{"compound": "PbP", "space_group": "P-3m1", "method": "HSE06+D3(BJ)", "computed band gap [eV]": 0.00}
{"compound": "TiRu3RhAl3", "space_group": "Amm2", "method": "MACE-MPA-0 (machine-learned potential)", "incompressibility [GPa]": 211}